Simulation summary

When rhombohedral LaPd$_2$In (R$\bar{3}$m, no. 166) is calculated with GGA-PBEsol, the θ$_D$ from elastic constants is 226.8 K.
When tetragonal AuInS$_2$ (P4$_2$/m, no. 84) is calculated with GGA-PBEsol, the θ$_D$ from elastic constants is 105.9 K.
When orthorhombic Mn$_4$ZnAl (Cmmm, no. 65) is calculated with GGA-PBEsol, the θ$_D$ from elastic constants is 599.5 K.
When Sn4CdTe5 (I4/m) is calculated with r²SCAN, the θ$_D$ from elastic constants is 204.2 K.
When TaW2S4 (C2/m) is calculated with GGA-PBEsol, the θ$_D$ from elastic constants is 384.3 K.
We ran GGA-PBEsol on tetragonal ZrTiZn (I4mm, no. 107) and found that its θ$_D$ from elastic constants is 325.4 K.
When Ti6MoWGe4 (C2/m) is calculated with GGA-PBEsol, the θ$_D$ from elastic constants is 408.3 K.
When rhombohedral BaSr$_2$Ga$_3$Sn$_3$H$_3$ (R3, no. 146) is calculated with GGA-PBEsol, the θ$_D$ from elastic constants is 286.5 K.